DFT results

[HSE06 hybrid DFT] MgO (Fm-3m), Co on Mg's site, in its lowest form at each charge (remark: the supercell may bias an open shell's anisotropy; not checked against measurements): principal value of the isotropic elastic dipole tensor, P, for q = -1 and E_F = E_VBM (positive = expansive) = 3.6 eV
[HSE06 hybrid DFT] cubic diamond (C), sodium on a lattice site (NaC), energetically preferred configuration in each charge state (remark: the spin is unsure): principal value of the isotropic elastic dipole tensor, P, for q = +1 and E_F = E_VBM (positive = expansive) = 30.6 eV
[RPBE] Co (Fm-3m), Fe on Co's site (remark: this method missed its lab check): isotropic elastic dipole (positive for lattice expansion) = 1.3 eV
[r2SCAN meta-GGA] diamond cubic Si (Fd-3m), sodium interstitial defect (Na_i), in the most stable geometry along its diffusion pathway (remark: this method missed its lab check): principal value of the isotropic elastic dipole tensor, P, for q = +1 and E_F = E_VBM (positive = expansive) = 9.0 eV
[r2SCAN meta-GGA] W (Im-3m), gold on a lattice site (AuW) (remark: the same calculation in PBEsol missed its lab check): isotropic elastic dipole (positive for lattice expansion) = 2.9 eV
[DFT (PBEsol)] Mo (Im-3m), Ru on Mo's site (remark: this method missed its lab check): isotropic elastic dipole (positive for lattice expansion) = -3.2 eV
[r2SCAN meta-GGA] zinc-blende GaAs (F-43m), magnesium interstitial defect (Mg_i), in the most stable geometry along its diffusion pathway (remark: a rival form or path lies close; this method missed its lab check): principal value of the isotropic elastic dipole tensor, P, for q = +2 and E_F = E_VBM (positive = expansive) = 9.8 eV
[r2SCAN meta-GGA] fluorite-type CoSi2, substitutional iron on the cobalt site (FeCo) (remark: not checked against measurements): isotropic elastic dipole (positive for lattice expansion) = 0.9 eV
[DFT (PBEsol)] Rh (Fm-3m), Re on Rh's site (remark: this method missed its lab check): isotropic elastic dipole (positive for lattice expansion) = 1.6 eV
[RPBE] fcc Ir (Fm-3m), Ag on Ir's site (remark: the same calculation in PBEsol missed its lab check): isotropic elastic dipole (positive for lattice expansion) = 5.5 eV
[RPBE] face-centered cubic Pt, lithium on a lattice site (LiPt) (remark: the same calculation in PBEsol missed its lab check): isotropic elastic dipole (positive for lattice expansion) = -5.4 eV
[DFT (PBEsol)] CsCl-type AlNi, substitutional rhenium on the nickel site (ReNi) (remark: not checked against measurements): isotropic elastic dipole (positive for lattice expansion) = 6.5 eV
[HSE06 hybrid DFT] zinc-blende SiGe, palladium interstitial defect (Pd_i), atomically ordered alloy, minimum-energy site along the migration pathway (remark: not checked against measurements): principal value of the isotropic elastic dipole tensor, P, for q = 0 (positive = expansive) = 5.3 eV
[DD-r²SCAN] zinc-blende GaP (F-43m), substitutional lithium on the gallium site (LiGa), energetically preferred configuration in each charge state (remark: not checked against measurements): principal value of the isotropic elastic dipole tensor, P, for q = -2 and E_F = E_VBM (positive = expansive) = 0.2 eV
[r2SCAN meta-GGA] B2 RuAl (Pm-3m), vacancy of Ru (remark: not checked against measurements): isotropic elastic dipole (positive for lattice expansion) = -2.0 eV
[RPBE] Cu (Fm-3m), vacancy of Cu, in the lowest form on its migration path (remark: the same calculation in PBEsol missed its lab check): isotropic elastic dipole (positive for lattice expansion) = -3.0 eV